silicon (Fd3̄m), Lomer edge dislocation with an H interstitial, Burgers vector 1/2⟨110⟩, line along ⟨110⟩, glide plane (001), core structure: 5/7 ring, one defect per 15.4 Å of line / HSE06 on r²SCAN geometries (remark: not checked against measurements; the crystal between the cell's cores is strongly sheared) / most stable charge state (at the core, Fermi level at mid-gap): 0.00 e / most stable charge state (in the bulk, Fermi level at mid-gap): 1 e / transition level above the bulk valence band (+1/0, at the core): 0.46 eV / transition level above the bulk valence band (+1/-1, in the bulk): 0.81 eV
gallium(III) nitride (P6₃mc), Al_Ga at an a-type edge threading dislocation, Burgers vector 1/3⟨11-20⟩, line along [0001], glide plane (1-100), core structure: 8 ring, one defect per 10.4 Å of line / HSE06 on r²SCAN geometries (remark: not checked against measurements) / most stable charge state (at the core, Fermi level at mid-gap): 0.00 e / most stable charge state (in the bulk, Fermi level at mid-gap): 0.00 e / transition level above the bulk valence band (0/-1, at the core): 2.75 eV / transition level above the bulk valence band (-1/-2, at the core): 2.79 eV
single interstitial Ca atom in a-Si₄O₅N₂, Fermi level at mid-gap / r²SCAN (remark: not checked against measurements; a learned potential made the glass; no lower charge was tried) / most stable charge state: 0.00 e
an extra Na atom in amorphous SrTiO3, Fermi level at mid-gap / HSE06 on r²SCAN geometries (remark: not checked against measurements; a learned potential made the glass) / most stable charge state: 1 e
extra Ga atom in borosilicate glass with four B to 15 Si, Fermi level at mid-gap / HSE06 on r²SCAN geometries (remark: not checked against measurements; the glass is a bond-switching model) / most stable charge state: 1 e
single interstitial Al atom in a-La₂O₃, Fermi level at mid-gap / r²SCAN (remark: not checked against measurements; a learned potential made the glass) / most stable charge state: 3 e
germanium (Fd3̄m), substitutional P on the Ge site at the Lomer dislocation core, Burgers vector 1/2⟨110⟩, line along ⟨110⟩, glide plane (001), core structure: 5/7 ring, one defect per 16.1 Å of line / HSE06 on r²SCAN geometries (remark: not checked against measurements; an electronic state is unsure; the crystal between the cell's cores is strongly sheared) / most stable charge state (at the core, Fermi level 12% of the way up the gap): 1 e / most stable charge state (in the bulk, Fermi level 12% of the way up the gap): 1 e
single interstitial Na atom in a-SiOCN:H with 11% H, Fermi level at mid-gap / r²SCAN+rVV10 on r²SCAN geometries (remark: not checked against measurements; the glass is a bond-switching model) / most stable charge state: 1 e
single interstitial Cu atom in a-Hf₂Si₂O₅N₂, Fermi level at mid-gap / PBEsol on r²SCAN geometries (remark: not checked against measurements; a learned potential made the glass) / most stable charge state: 1 e
an extra Ga atom in hydrogenated amorphous silicon nitride (SiN:H) with 20% H, Fermi level at mid-gap / r²SCAN+rVV10 on r²SCAN geometries (remark: not checked against measurements; the glass is a bond-switching model; the guest binds to a flaw of the glass in some cells) / most stable charge state: 1 e
single interstitial Cu atom in a-ZnSnO₃, Fermi level at mid-gap / HSE06 on r²SCAN geometries (remark: not checked against measurements; a learned potential made the glass) / most stable charge state: 2 e
single Li atom inserted into an amorphous SiCN:H network with 39 at.% H, Fermi level at mid-gap / PBEsol on r²SCAN geometries (remark: not checked against measurements; the glass is a bond-switching model) / most stable charge state: 1 e
silicon carbide (P6₃mc), H interstitial at the Si-core 90° basal Shockley partial dislocation, 4H polytype, Burgers vector 1/3⟨1-100⟩, line along ⟨11-20⟩, glide plane (0001), core structure: glide set, with the single-period reconstruction, one defect per 12.3 Å of line / HSE06 on r²SCAN geometries (remark: not checked against measurements) / most stable charge state (at the core, Fermi level at mid-gap): 1 e / most stable charge state (in the bulk, Fermi level at mid-gap): 1 e / transition level above the bulk valence band (+1/0, at the core): 1.84 eV / transition level above the bulk valence band (0/-1, at the core): 1.98 eV / transition level above the bulk valence band (+1/-1, in the bulk): 1.77 eV
single interstitial Ru atom in a-Al₂SiO₅, Fermi level at mid-gap / HSE06 on r²SCAN geometries (remark: not checked against measurements; a learned potential made the glass; a higher charge may be more stable) / most stable charge state: 1 e
single interstitial Sn atom in a-AlN, Fermi level at mid-gap / PBEsol on r²SCAN geometries (remark: not checked against measurements; a learned potential made the glass) / most stable charge state: 1 e
single interstitial In atom in a-SiBCN:H with 8% H, Fermi level at mid-gap / HSE06 on r²SCAN geometries (remark: not checked against measurements; the glass is a bond-switching model; the guest binds to a flaw of the glass in some cells) / most stable charge state: 1 e
extra Zn atom in hydrogenated amorphous silicon carbide (SiC:H) with 42% H, Fermi level at mid-gap / HSE06 on r²SCAN geometries (remark: not checked against measurements; the glass is a bond-switching model; no lower charge was tried) / most stable charge state: 0.00 e
single Co atom inserted into an amorphous SiCN:H network with 39 at.% H, Fermi level at mid-gap / PBEsol on r²SCAN geometries (remark: not checked against measurements; the glass is a bond-switching model; this method may prefer other sites) / most stable charge state: 0.00 e
Cs interstitial in hydrogenated amorphous silicon nitride (a-SiN:H, 20 at.% H), Fermi level at mid-gap / r²SCAN+rVV10 on r²SCAN geometries (remark: not checked against measurements; the glass is a bond-switching model; the guest binds to a flaw of the glass in some cells) / most stable charge state: 1 e
an extra In atom in silicon-rich hydrogenated amorphous silicon nitride (SiN:H) with 13% H, Fermi level at mid-gap / r²SCAN+rVV10 on r²SCAN geometries (remark: not checked against measurements; the glass is a bond-switching model) / most stable charge state: 1 e
an extra Cu atom in amorphous Ta2O5, Fermi level at mid-gap / HSE06 on r²SCAN geometries (remark: not checked against measurements; a learned potential made the glass) / most stable charge state: 2 e
an extra K atom in amorphous Zn2SiO4, Fermi level at mid-gap / DD-PBE0 on r²SCAN geometries (remark: not checked against measurements; a learned potential made the glass) / most stable charge state: 1 e
single Tl atom inserted into an amorphous SiCN:H network with 39 at.% H, Fermi level at mid-gap / HSE06 on r²SCAN geometries (remark: not checked against measurements; the glass is a bond-switching model) / most stable charge state: 1 e
single interstitial Li atom in a-Si₃N₄, Fermi level at mid-gap / r²SCAN+rVV10 on r²SCAN geometries (remark: not checked against measurements; a learned potential made the glass; the guest binds to a flaw of the glass in some cells) / most stable charge state: 1 e